crystal & symmetry & theory & electron effective mass m* [m₀] \\
\hline
RbKPb$_2$Bi$_2$ & No. 156 & MGGAC & 0.39 \\